Within Boltzmann equation in r2SCAN+rVV10, zincblende CuI (temperature: 250) is found to have a mean lattice thermal conductivity at 250 K by the Boltzmann equation in r2SCAN of 7.14 W/(m K).